DFT results

compound & symmetry & method & remark & magnetic moment [μB per atom] \\
\hline
MnCoBO$_{5}$ & No. 2 & r2SCAN+U & the magnetic order is undecided & 0.0 \\